[ωB97M-V//r2SCAN+rVV10 with a CCSD(T) cluster correction] Si(001)-(2×1):H, reaction Ge2H6(g) + H* → GeH3* + GeH4(g) (exchange with a surface group; the molecule's Ge atom gives one of its own H atoms to the leaving group, and takes the surface's) at a surface Ge atom next to Si, 2.36 nm² surface cell (remark: not checked against measurements): ΔE_ads before reaction (negative if bound) = -0.48 eV, E_rxn (separated products vs. separated reactants) = -0.32 eV, reaction energy excluding product desorption (separated reactants to adsorbed products) = -0.61 eV, product desorption energy = 0.28 eV
[r2SCAN+rVV10] α-cristobalite SiO2(101) with 4.9 single silanols per nm², etch step (*O)3SnF + HCl(g) → (*O)2SnClF···*OH (HCl adding across the Sn-O back bond; Sn in place of the reacting Si atom), 1.63 nm² cell (remark: not checked against measurements): energy of adsorption before reaction (negative = favourable) = -0.50 eV, relative energy of the product (separated reactants = 0) = -1.12 eV, product energy relative to the separated reactants at the best site found = -1.30 eV
[r2SCAN+rVV10] Si(111), with one H on each top Si atom, etch step (*Si)GeHF2 + HF(g) → *SiH + GeHF3(g) (HF breaking the last Ge-Si back bond), 1.15 nm² cell (remark: not checked against measurements): energy of adsorption before reaction (negative = favourable) = -0.37 eV, energy of reaction for infinitely separated reactants and products = -0.07 eV, final-state energy relative to the separated reactants (products still adsorbed) = -0.25 eV, desorption energy of the gas-phase product = 0.18 eV
[HSE06-D3(BJ)//r2SCAN+rVV10] otherwise H-covered 4H-SiC(11-20), reaction SiF4(g) → SiF3* + F* (dissociative adsorption; SiF3 goes to the C atom and F to the Si atom) at two bonded surface atoms (bare Si and bare C), 1.07 nm² cell (remark: not checked against measurements): ΔE_ads before reaction (negative if bound) = -0.39 eV, product energy referenced to the separated reactants = -2.86 eV